Task: estimate the HSE06 hybrid DFT result for Sn_Zn defect near the interface between amorphous Al2O3 and the amorphous InGaZn4O7 beneath it (a-InGaZn4O7 side, 2.7 Å from interface 2, site with 4 O nearest neighbors) (remark: one site in one model; this method missed its lab check).
Answer: isotropic 119Sn hyperfine parameter at the most spin-polarized atom in charge state +1 -5621.9 MHz